Simulation summary

formula, system, theory, remark, result
amorphous SiO2 with 4.1 OH/nm², "reaction O-SiH(NMe2)2* → O-SiH2(NMe2)* + MeN=CH2 (β-hydride elimination; following O-H* + SiH(NMe2)3 → O-SiH(NMe2)2* + HNMe2; the grafted Si is bonded to one O of the surface), periodic surface cell, 1.45 nm²", r2SCAN+rVV10, one patch of a glass that a learned potential made, "qB(reacting Si, TS) 2.97 e; qB(reacting N, TS) -1.40 e; qB(reacting C, TS) 0.42 e; qB(reacting H, TS) -0.28 e"
a-Si3N4 with an areal density of 4.3 per nm² for NH2 and 4.3 per nm² for NH, "reaction [C5HF6O2]* + MoO2Cl2 → Cl* + [C5HF6O2]MoO2Cl at a full inhibitor layer of hexafluoroacetylacetone (enol) (bound by Hhfac + NH2* → C5HO2F6* + NH3; 1.7 per nm²), less one molecule per cell,, simulation cell cross-section 1.16 nm²", r2SCAN+rVV10, one patch of a glass that a learned potential made; the slab has a lower form, QTAIM charge of the reacting Si atom at the transition state 3.04 e; QTAIM charge of the reacting O atom at the transition state -1.23 e; QTAIM charge of the reacting Mo atom at the transition state 2.58 e; QTAIM charge of the reacting Cl atom at the transition state -0.60 e